Formula & Case & Method & Remark & Result \\
\hline
amorphous In-Ga-Zn oxide (In:Ga:Zn = 1:4:1) & 10 non-hydroxyl O atoms (those within 4 Å of the defect) at interstitial H (charge +1; as a hydroxyl; nearest metals Ga at 2.5 Å, In at 2.7 Å, Ga at 2.8 Å, In at 3.1 Å and Ga at 3.2 Å) & DFT (r2SCAN) & not checked against measurements; a learned potential made the glass; without the cell's charged background, about 0.2 eV higher per unit of positive charge & average initial-state O 1s core-level binding energy shift relative to the same atoms in the defect-free structure 0.19 eV \\
O-vacancy defect in an a-Ga-Zn-O film composition of Ga:Zn = 2:1 (atomic) & simulation cell of 168 atoms, sample ID 5, Fermi level at the conduction band bottom, energies vs. ½O$_2$ & HSE06 (relaxed in HSE06) & a learned potential made the glass; not checked against measurements; a lower path may be missing & E$_f$ + E$_m$ (lowest formation energy, long-range migration barrier), q = +2 4.89 eV \\
amorphous Si$_3$N$_4$ surface with 4.3 NH$_2$ nm⁻² and 4.3 NH nm⁻² & reaction N-H* + HfCp(NMe2)3 → N-Hf(C5H5)(NMe2)2* + HNMe2 (HfCp(NMe2)3 = (cyclopentadienyl)tris(dimethylamido)hafnium) at a full inhibitor layer of benzotriazole (bound by benzotriazole + NH2* → C6H4N3* + NH3; 3.4 per nm²), in-plane cell area 1.16 nm², pressure of the gas 10 Pa & transition-state theory on rev-vdW-DF2//r2SCAN+rVV10 & not checked against measurements; from a constrained structure, not a true saddle; its edge-sharing tetrahedra may be unusually reactive; one patch of a glass that a learned potential made; the slab has a lower form; with estimated vibrations & base-10 logarithm of the unimolecular rate constant from the adsorbed state in s⁻¹ at 250 °C -43.3 \\
Cl + Rb system (two neutral atoms in free space) & lowest electronic state found, interaction energy divided by the bare nuclear Coulomb repulsion & scalar-relativistic r2SCAN & not checked against measurements & V(r)/[Z₁Z₂e²/(4πε₀r)] at a separation of 1.1 Å 0.0105; V(r)/[Z₁Z₂e²/(4πε₀r)] at a separation of 1.2 Å 0.00771; V(r)/[Z₁Z₂e²/(4πε₀r)] at a separation of 1.3 Å 0.00575; V(r)/[Z₁Z₂e²/(4πε₀r)] at a separation of 1.4 Å 0.00434; V(r)/[Z₁Z₂e²/(4πε₀r)] at a separation of 1.5 Å 0.00327; V(r)/[Z₁Z₂e²/(4πε₀r)] at a separation of 1.6 Å 0.00234 \\
Rh adatom on Ta(110) & - & DFT-PBEsol & the same calculation in r2SCAN+rVV10 missed its lab check on barriers & lowest-barrier direction's hop activation energy 0.628 eV \\
cluster of 5 Cu atoms on the bare monoclinic ZrO$_2$(-111) surface & - & r2SCAN+rVV10 & this method missed its lab check; reactions weren't searched for, so a lower one may exist & energy of the surface-bond-breaking configuration relative to the lowest-energy intact configuration 0.07 eV \\
adsorbed CH$_2$OH on Al/Co-terminated CoAl(110) & - & rev-vdW-DF2 & this method missed its lab check & formation energy (gas-phase references: CH$_4$, H$_2$O, H$_2$) 0.82 eV \\
the gas-phase reaction Ru(Me-amd)2(CO)2 → Ru(Me-amd)(CO)2 + Me-amd & Me-amd: N,N'-dimethylacetamidinato & a collision-limit estimate on r2SCAN-D4//PBE0-D3(BJ) & not checked against measurements & upper bound on log10(k∞/s⁻¹) at 200 °C -10.4; upper bound on log10(k∞/s⁻¹) at 300 °C -4.8; upper bound on log10(k∞/s⁻¹) at 400 °C -0.8 \\